{"compound": "Fe3Ni4Al", "space_group": "I4/mmm", "system": "transition: Curie", "method": "r²SCAN linear response, Monte Carlo", "TC (linear response) [K]": 1261}
{"compound": "Mn2Co2GeSi", "space_group": "Pmc21", "system": "transition: Curie", "method": "r²SCAN linear response, Monte Carlo", "TC (linear response) [K]": 639}